Calculated properties

Within harmonic transition-state theory on optB88-vdW//rev-vdW-DF2, the reaction SiH3Cl* → SiH3* + Cl* on Si-terminated CoSi2(111) precovered with 2.7 Me-amd per nm² (1.49 nm² cell, Me-amd: N,N'-dimethylacetamidinate) (remark: the same calculation in rev-vdW-DF2 missed its lab check on clean surfaces' barriers; the layer has a lower arrangement that the search missed; the saddle is mainly another motion than the bond's breaking) is found to have a log10(k_1/s⁻¹), forward step, T = 200 °C of 3.5, a log10(k_1/s⁻¹), forward step, T = 300 °C of 4.9 and a log10(k_1/s⁻¹), forward step, T = 400 °C of 5.9.

Within harmonic transition-state theory on rev-vdW-DF2, the reaction Zr(CH3)Cp2* → ZrCp2* + CH3* on Al-terminated D023-ZrAl3(110) (remark: this method missed its lab check on barriers) is found to have a log10(k_1/s⁻¹), forward step, T = 200 °C of 7.8, a log10(k_1/s⁻¹), forward step, T = 300 °C of 8.7, a log10(k_1/s⁻¹), forward step, T = 400 °C of 9.3 and a log10 of the reverse rate coefficient in s⁻¹ per surface site at 300 °C, for unit coverages of the reacting species of 7.0.

hydrogen abstraction from HCOOH* by acac*, yielding HCOO* and Hacac*, on Ir(100) (Hacac: acetylacetone (enol), acac: acetylacetonate) was studied in harmonic transition-state theory on r2SCAN+rVV10//rev-vdW-DF2 (remark: the same calculation in rev-vdW-DF2 missed its lab check on barriers; the barrier may be too low, as DFT didn't follow the whole path; a lower minimum lies just before the saddle), where its 200 °C forward rate constant per site at unit coverages, log10(k/s⁻¹) equals 11.9, its 300 °C forward rate constant per site at unit coverages, log10(k/s⁻¹) equals 11.7 and its 400 °C forward rate constant per site at unit coverages, log10(k/s⁻¹) equals 11.6.

the reaction Ni(iPr-dad)2* → Ni(iPr-dad)* + iPr-dad* on Al-terminated NiAl(100) (iPr-dad: 1,4-diisopropyl-1,4-diazabutadiene) was studied in harmonic transition-state theory on optB88-vdW//rev-vdW-DF2 (remark: the same calculation in rev-vdW-DF2 missed its lab check on barriers; the path may rise further; only an estimate, as no saddle converged), where its log10(k_1/s⁻¹), forward step, T = 200 °C equals 11.5, its log10(k_1/s⁻¹), forward step, T = 300 °C equals 11.7, its log10(k_1/s⁻¹), forward step, T = 400 °C equals 11.8, its log10 of the reverse rate coefficient in s⁻¹ per surface site at 300 °C, for unit coverages of the reacting species equals -29.0 and its log10 of the reactive uptake coefficient per gas-surface collision at T = 300 °C equals 0.0.

Within harmonic transition-state theory on r2SCAN+rVV10//rev-vdW-DF2, the reaction Rh(CH2CHCHCH2)(Cp)* → Rh(CH2CHCHCH2)* + (Cp)* on Rh(100) (remark: the same calculation in rev-vdW-DF2 missed its lab check on barriers; an adsorbate's ring lies on the surface, and has nearly left its metal; it probably has a faster way to split) is found to have a log10(k_1/s⁻¹), forward step, T = 200 °C of 4.5, a log10(k_1/s⁻¹), forward step, T = 300 °C of 6.0 and a log10(k_1/s⁻¹), forward step, T = 400 °C of 7.0.

Within harmonic transition-state theory on rev-vdW-DF2, the reaction Ru(cymene)(chd)* + O* → Ru(cyclo[CH2CHCHCHCHCH])(cymene)* + OH* on Ru(10-15) precovered with 5.9 O per nm² (1.69 nm² cell, chd: 1,3-cyclohexadiene, cymene: p-cymene) (remark: this method missed its lab check on clean surfaces' barriers; the layer rearranges into a higher form than its reference, and a lower one may exist; an adsorbate's ring lies on the surface, and has nearly left its metal; an adsorbed state may be short-lived; it may split as it lands; the barrier may be far too high, as the path may not begin at the reactant's lowest pose; the search may have missed a lower arrangement of the layer; may be too fast, as any rise to the separated fragments isn't counted) is found to have a 200 °C forward rate constant per site at unit coverages, log10(k/s⁻¹) of -2.0, a 300 °C forward rate constant per site at unit coverages, log10(k/s⁻¹) of 0.6 and a 400 °C forward rate constant per site at unit coverages, log10(k/s⁻¹) of 2.5.

the reaction NbI5* → NbI4* + I* on Si-terminated NbSi2(10-12) precovered with 6.5 CH3 per nm² (lateral cell area: 1.53 nm²) was studied in harmonic transition-state theory on optB88-vdW//rev-vdW-DF2 (remark: the same calculation in rev-vdW-DF2 missed its lab check on clean surfaces' barriers; the surface itself rearranges; includes a transfer of charge that depends on the cell, and is probably overstated; the barrier may be far too high, as the path may not begin at the reactant's lowest pose; the layer rearranges into a higher form than its reference, and a lower one may exist; may include a further rebuilding of the surface; may be too fast, as any rise to the separated fragments isn't counted), where its log10(k_1/s⁻¹), forward step, T = 200 °C equals -13.5, its log10(k_1/s⁻¹), forward step, T = 300 °C equals -9.2 and its log10(k_1/s⁻¹), forward step, T = 400 °C equals -6.2.

Within harmonic transition-state theory on RPBE//rev-vdW-DF2, Al(CH3CH(CH2)CH3)Cl_ads → Al(CH3CH(CH2)CH3)_ads + Cl_ads on Ni2Al3(10-11) (Al termination) is found to have a log10(k_1/s⁻¹), forward step, T = 200 °C of 12.9, a log10(k_1/s⁻¹), forward step, T = 300 °C of 12.8, a log10(k_1/s⁻¹), forward step, T = 400 °C of 12.8 and a log10 of the reverse rate coefficient in s⁻¹ per surface site at 300 °C, for unit coverages of the reacting species of 7.9.

the surface step Al(C2H5)3I* → Al(C2H5)2I* + C2H5* on aluminum/copper-terminated η2-CuAl(001), cell axes b < c < a was studied in harmonic transition-state theory on r2SCAN+rVV10//rev-vdW-DF2 (remark: the same calculation in rev-vdW-DF2 missed its lab check on barriers), where its log10(k_1/s⁻¹), forward step, T = 200 °C equals 8.1, its log10(k_1/s⁻¹), forward step, T = 300 °C equals 9.1, its log10(k_1/s⁻¹), forward step, T = 400 °C equals 9.7 and its log10 of the reverse rate coefficient in s⁻¹ per surface site at 300 °C, for unit coverages of the reacting species equals 2.1.

the reaction RhCl(CO)2* + H* → Rh(CO)2* + HCl* on Al/Rh-terminated RhAl(110) precovered with 11.9 H per nm² (lateral cell area: 1.01 nm²) was studied in harmonic transition-state theory on optB88-vdW//rev-vdW-DF2 (remark: the same calculation in rev-vdW-DF2 missed its lab check on clean surfaces' barriers; may be too fast, as any rise to the separated fragments isn't counted), where its 200 °C forward rate constant per site at unit coverages, log10(k/s⁻¹) equals 0.6, its 300 °C forward rate constant per site at unit coverages, log10(k/s⁻¹) equals 2.9 and its 400 °C forward rate constant per site at unit coverages, log10(k/s⁻¹) equals 4.6.

Within harmonic transition-state theory on RPBE//rev-vdW-DF2, the reaction SiH2I2* → SiH2I* + I* on Si-terminated tetragonal MoSi2(112) precovered with 6.5 Br per nm² (1.24 nm² cell) (remark: the surface itself rearranges; the layer has a lower arrangement that the search missed; the barrier may be too high, as the path starts above the reactants' lowest state; the layer rearranges into a higher form than its reference, and a lower one may exist; the reactant is unbound in this method, so this means little) is found to have a log10(k_1/s⁻¹), forward step, T = 200 °C of -22.2, a log10(k_1/s⁻¹), forward step, T = 300 °C of -16.2 and a log10(k_1/s⁻¹), forward step, T = 400 °C of -12.0.

Within harmonic transition-state theory on RPBE//rev-vdW-DF2, the reaction AlH2(acac)* → AlH2* + acac* on Co(0001) (acac: acetylacetonate) (remark: the path may rise further; only an estimate, as no saddle converged; a reactant or product has no intact minimum; the reactant is unbound in this method, so this means little) is found to have a log10(k_1/s⁻¹), forward step, T = 200 °C of 1.7, a log10(k_1/s⁻¹), forward step, T = 300 °C of 3.5 and a log10(k_1/s⁻¹), forward step, T = 400 °C of 4.7.

Within harmonic transition-state theory on r2SCAN+rVV10//rev-vdW-DF2, the elementary step *CH2CHCHC → *CHCHCHC + *H on the Si/Ti-terminated (131) facet of TiSi2 (C54 structure, a < b < c) (remark: the same calculation in rev-vdW-DF2 missed its lab check on barriers; the barrier may be far too high, as the path may not begin at the reactant's lowest pose) is found to have a log10(k_1/s⁻¹), forward step, T = 200 °C of 2.4, a log10(k_1/s⁻¹), forward step, T = 300 °C of 4.2, a log10(k_1/s⁻¹), forward step, T = 400 °C of 5.5 and a log10 of the reverse rate coefficient in s⁻¹ per surface site at 300 °C, for unit coverages of the reacting species of 2.9.

Within harmonic transition-state theory on rev-vdW-DF2, the reaction Al(EtCp)(CH3)* → Al(CH3)* + (EtCp)* on Al/Ru-terminated RuAl(110) (remark: this method missed its lab check on barriers; an adsorbate's ring lies on the surface, and has nearly left its metal) is found to have a log10(k_1/s⁻¹), forward step, T = 200 °C of 12.0, a log10(k_1/s⁻¹), forward step, T = 300 °C of 12.2 and a log10(k_1/s⁻¹), forward step, T = 400 °C of 12.3.

the reaction Hf(NH3)Br* → Hf(HBr)(NH2)* on Hf/N-terminated HfN(100) was studied in harmonic transition-state theory on optB88-vdW//rev-vdW-DF2 (remark: the same calculation in rev-vdW-DF2 missed its lab check on barriers; the path's real top is probably higher; only an estimate, as no saddle converged; a reactant or product has no intact minimum), where its log10(k_1/s⁻¹), forward step, T = 200 °C equals -3.8, its log10(k_1/s⁻¹), forward step, T = 300 °C equals -0.9 and its log10(k_1/s⁻¹), forward step, T = 400 °C equals 1.1.

Within harmonic transition-state theory on r2SCAN+rVV10//rev-vdW-DF2, Mo(CH2CHCHCH2)3* + O* → Mo(CH2CHCHCH2)2* + CH2CHCH(CH2)O* on Mo(110) predosed to 9.1 O per nm² (lateral cell area: 1.75 nm²) (remark: the same calculation in rev-vdW-DF2 missed its lab check on clean surfaces' barriers; the barrier may be too high, as the path starts above the reactants' lowest state; the layer rearranges into a higher form than its reference, and a lower one may exist; only an estimate, as no saddle converged; may be too fast, as any rise to the separated fragments isn't counted) is found to have a 200 °C forward rate constant per site at unit coverages, log10(k/s⁻¹) of -24.7, a 300 °C forward rate constant per site at unit coverages, log10(k/s⁻¹) of -17.7 and a 400 °C forward rate constant per site at unit coverages, log10(k/s⁻¹) of -12.8.